Calculated properties

Crystal	Symmetry	System	Method	Remark	Result
2H-NbTe₂	-	-	rVV10	-	density of states within about 0.2 eV of the Fermi level 1.086 states/eV per atom
Ba₃Ge₂Si₂	Immm	at 6 GPa	DFT (PBEsol)	-	density of states within about 0.2 eV of the Fermi level 0.538 states/eV per atom
CaCuZnGe2	I-4m2	-	hybrid DFT (HSE06)	-	density of states within about 0.2 eV of the Fermi level 0.158 states/eV per atom; shear modulus (Hill average) 47.85 GPa; Young's modulus (Hill average) 117.9 GPa; elastic constant C11 140.0 GPa; elastic constant C12 27.23 GPa; elastic constant C13 44.69 GPa
L12 Ni₃Sn	-	(001)-plane biaxial strain: +1%	hybrid DFT (HSE06)	doubtful: the average over energy may be far from the value at the Fermi level itself, and can even change the other way	density of states within about 0.2 eV of the Fermi level 0.363 states/eV per atom